Simulation summary

In the lab, undoped MgO (Fm-3m) shows a band gap of 7.8 eV (direct). When the neutral oxygen vacancy (V_{O}) in periclase (MgO) (54-atom simulation cell) is calculated with PBE0@PBE, the theoretical largest Eg near the Fermi energy is 4.570 eV and the theoretical ε(lowest unoccupied) − ε(highest occupied) is 4.570 eV.